CsHg2AuBr8 (P-1)
functional: r²SCAN+rVV10
electrons per atom (filled shells, Br 4p): 5.4
band centre from the valence band top (filled shells, Br 4p): -1.52 eV

Rb4SnSiSe6 (P1)
functional: r²SCAN+rVV10
electrons per atom (filled shells, Rb 4p): 6.0
band centre from the valence band top (filled shells, Rb 4p): -10.22 eV
electrons per atom (filled shells, Sn 5s): 1.2
band centre from the valence band top (filled shells, Sn 5s): -7.69 eV
electrons per atom (filled shells, Sn 5p): 2.1
electrons per atom (filled shells, Si 3p): 2.3

BaGaAs (P3m1)
functional: r²SCAN+rVV10
electrons per atom (filled shells, Ba 5p): 5.9
band centre from the valence band top (filled shells, Ba 5p): -13.72 eV
electrons per atom (filled shells, Ga 4s): 1.5
band centre from the valence band top (filled shells, Ga 4s): -5.56 eV
electrons per atom (filled shells, Ga 4p): 2.2
electrons per atom (filled shells, As 4s): 1.6

Mg4Pd7Si6 (Im-3m)
functional: DFT (r2SCAN)
electrons per atom (filled shells, Pd 4d): 9.3
band centre from the Fermi level (filled shells, Pd 4d): -4.39 eV
electrons per atom (filled shells, Si 3p): 3.1
band centre from the Fermi level (filled shells, Si 3p): -3.93 eV

RbCd(CO3)F (P-6c2)
functional: DFT (r2SCAN)
electrons per atom (filled shells, O 2p): 4.9
band centre from the valence band top (filled shells, O 2p): -2.93 eV
electrons per atom (filled shells, F 2p): 5.8
band centre from the valence band top (filled shells, F 2p): -2.42 eV

Sr2PdPt (P21/m)
functional: DFT (r2SCAN)
electrons per atom (filled shells, Pd 4d): 9.7
band centre from the Fermi level (filled shells, Pd 4d): -2.27 eV
electrons per atom (filled shells, Pt 5d): 9.5
band centre from the Fermi level (filled shells, Pt 5d): -2.33 eV

Y2AlSn (Amm2)
functional: DFT (r2SCAN)
electrons per atom (filled shells, Sn 5p): 3.1
band centre from the Fermi level (filled shells, Sn 5p): -2.44 eV

La2Rh4As3P (P-4m2)
functional: DFT (r2SCAN)
electrons per atom (filled shells, As 4s): 1.5
band centre from the Fermi level (filled shells, As 4s): -11.91 eV
electrons per atom (filled shells, As 4p): 3.4
band centre from the Fermi level (filled shells, As 4p): -4.22 eV
electrons per atom (filled shells, P 3p): 3.5
band centre from the Fermi level (filled shells, P 3p): -4.28 eV

germanium monoxide (GeO) (Pbcm)
functional: r²SCAN+rVV10
electrons per atom (filled shells, Ge 4s): 1.5
band centre from the valence band top (filled shells, Ge 4s): -5.25 eV
electrons per atom (filled shells, Ge 4p): 1.3
band centre from the valence band top (filled shells, Ge 4p): -3.54 eV
electrons per atom (filled shells, O 2p): 4.9
band centre from the valence band top (filled shells, O 2p): -4.44 eV

YNi2Zn5 (Immm)
functional: DFT (r2SCAN)
electrons per atom (filled shells, Y 4d): 2.5
band centre from the Fermi level (filled shells, Y 4d): -2.15 eV
electrons per atom (filled shells, Ni 3d): 9.1
band centre from the Fermi level (filled shells, Ni 3d): -1.81 eV
electrons per atom (filled shells, Zn 3d): 10
band centre from the Fermi level (filled shells, Zn 3d): -7.39 eV

RbLa(SO4)2 (P2/c)
functional: DFT (r2SCAN)
electrons per atom (filled shells, S 3p): 1.2
band centre from the valence band top (filled shells, S 3p): -5.78 eV
electrons per atom (filled shells, O 2p): 4.8
band centre from the valence band top (filled shells, O 2p): -2.49 eV

LaPdSb (P63/mmc)
functional: r²SCAN+rVV10
electrons per atom (filled shells, Sb 5s): 1.5
band centre from the Fermi level (filled shells, Sb 5s): -9.99 eV
electrons per atom (filled shells, Sb 5p): 3.7
band centre from the Fermi level (filled shells, Sb 5p): -3.06 eV